Simulation summary

vdW-DF3-opt2 predicts that NbP (Cmcm, orthorhombic) has a density of states N(E) averaged over approximately EF ± 0.2 eV of 0.547 states/eV per atom and an average band velocity magnitude at EF of 4.242 10⁵ m/s.